Computed values

We ran PBE on a cadmium-on-lithium substitution (site 4 of 6) in intermetallic Li₁₁Mg (P6̄m2) (substituted fraction x = 1/44) (remark: doubtful: it includes the strain energy of another functional's geometry) and found that its energy of substitution is -0.70 eV. We ran PBE+D3(BJ) on an antimony-on-selenium substitution (site 8 of 9) in Sn₅SSe₉ (P3m1) (substituted fraction x = 1/27) and found that its energy of substitution is 1.52 eV. When Si substituting for Al (12-fold site) in Pt3Zn3Al2 (Pm) (1 in 8) is calculated with PET-OMAD-S (machine-learned potential), the energy of substitution is 0.85 eV. We ran PET-MAD-S 1.6 (machine-learned potential) on a tungsten-on-tantalum substitution in intermetallic TaNbRu₂ (P4/mmm) (substituted fraction x = 1/8) and found that its energy of substitution is 1.13 eV. When Br substituting for Cl in Cs2TiCl6 (Fm-3m) (1 in 24) is calculated with PBEsol, the energy of substitution is 0.37 eV. When a selenium-on-arsenic substitution (6-fold site) in a sheet of As₂Te₃ (arsenic telluride) (substituted fraction x = 1/12) is calculated with PBEsol (remark: doubtful), the energy of substitution is 0.82 eV. When an arsenic-on-sulfur substitution in a sheet of TiSnSSe₃ (substituted fraction x = 1/6) is calculated with PBE, the energy of substitution is 0.79 eV. We ran PBE on a bromine-on-sulfur substitution in CuGaSSe (Cc) (+0.75% (001) epitaxial strain ({001} in tetragonal indexing), dopant fraction 1/8) and found that its energy of substitution is 1.42 eV. We ran r2SCAN on a lead-on-yttrium substitution in YSc₂N₃ (yttrium scandium nitride) (Pmmm) (substituted fraction x = 1/4) (remark: doubtful: it includes the strain energy of another functional's geometry) and found that its energy of substitution is 6.53 eV. When a chlorine-on-bromine substitution in In₂BrI (Amm2) (substituted fraction x = 1/6) is calculated with PET-MAD-S 1.6 (machine-learned potential), the energy of substitution is -0.15 eV. When an oxygen-on-nitrogen substitution (site 1 of 2) in Ga₂NP (P3m1) (substituted fraction x = 1/8) is calculated with PBEsol, the energy of substitution is -1.65 eV. We ran PBEsol on an iodine-on-tellurium substitution (site 3 of 6) in a sheet of BiSb₃Te₆ (substituted fraction x = 1/18) and found that its energy of substitution is -0.17 eV. We ran rev-vdW-DF2 on a sulfur-on-nitrogen substitution (next to 3 Mo and 3 Nb) in NbMo₃C₂N₂ (P3m1) (+1.2% biaxial strain in the (0001) plane, 1/8 doping) (remark: doubtful: it includes the strain energy of another functional's geometry) and found that its energy of substitution is 1.68 eV. We ran MACE-MPA-0+D3(BJ) (machine-learned potential) on a nitrogen-on-arsenic substitution (site 5 of 6) in In₇GaAs₈ (indium gallium arsenide) (Pmm2) (substituted fraction x = 1/16) and found that its energy of substitution is 1.13 eV. When a hafnium-on-zirconium substitution in Zr₃Ti₂Si₃ (zirconium titanium silicide) (P6₃/mcm) (substituted fraction x = 1/12) is calculated with BLYP (remark: doubtful: it includes the strain energy of another functional's geometry), the energy of substitution is 0.11 eV. When P substituting for O (next to 2 Ta) in Ba2ScTaO6 (Amm2) (1 in 18) is calculated with SevenNet-0 (machine-learned potential), the energy of substitution is 5.82 eV. When a gold-on-platinum substitution in PtPd₂NiSi₂ (platinum palladium nickel silicide) (P4̄m2) (substituted fraction x = 1/4) is calculated with BLYP (remark: doubtful: it includes the strain energy of another functional's geometry), the energy of substitution is 1.45 eV. We ran PBE on an aluminum-on-silicon substitution (next to 1 C) in GeSi₃C₃Sn (P3m1) (substituted fraction x = 1/12) (remark: doubtful) and found that its energy of substitution is -0.30 eV. When an arsenic-on-silicon substitution (site 4 of 5) in Si₅C₃ (Pm) (substituted fraction x = 1/20) is calculated with PBEsol, the energy of substitution is 0.72 eV. When a zinc-on-gallium substitution in GaS (gallium(II) sulfide) (R3̄m) (substituted fraction x = 1/14) is calculated with PBE+D3(BJ), the energy of substitution is 0.81 eV. We ran PET-MAD-S 1.6 (machine-learned potential) on an arsenic-on-silicon substitution (next to 4 Ni and 5 Pd) in PdNiSi (palladium nickel silicide) (Cm) (substituted fraction x = 1/9) and found that its energy of substitution is 1.03 eV. When a sulfur-on-nitrogen substitution (site 1 of 2) in β-silicon nitride (substituted fraction x = 1/16) is calculated with MACE-MPA-0 (machine-learned potential), the energy of substitution is 3.23 eV. We ran PBEsol on a sulfur-on-nitrogen substitution (site 1 of 8) in Si₅GeN₈ (Pm) (substituted fraction x = 1/16) (remark: doubtful: it includes the strain energy of another functional's geometry) and found that its energy of substitution is 3.62 eV. When a selenium-on-tellurium substitution in CdHgTe₂ (cadmium mercury telluride) (P4̄m2) (substituted fraction x = 1/16) is calculated with r2SCAN, the energy of substitution is -0.17 eV.